Calculated properties

DFT (r2SCAN) gives SrRh2Sb2 (P3221) a frequency of the lowest Γ-point optical mode (negative values denote imaginary frequencies) of 47.85 cm⁻¹.
DFT (r2SCAN) gives Na2Pd3O4 (Immm) a frequency of the lowest Γ-point optical mode (negative values denote imaginary frequencies) of 77.06 cm⁻¹.
DFT (PBEsol) predicts that hexagonal AlGa₂P₃ (P6₃mc, #186) has a frequency of the lowest Γ-point optical mode (negative values denote imaginary frequencies) of 47.15 cm⁻¹, an average κL at 300 K of 52.20 W/(m·K), a phonon thermal conductivity κph in the plane normal to c at 300 K of 58.82 W/(m·K), a κL along the c axis at 300 K of 38.98 W/(m·K) and a mean κ_lat of the monoisotopic crystal at T = 300 K of 53.77 W/(m·K).
PET-OMAD-S (machine-learned potential) predicts that orthorhombic BeHgMgS₃ (Imm2, #44) has a frequency of the lowest Γ-point optical mode (negative values denote imaginary frequencies) of 37.36 cm⁻¹.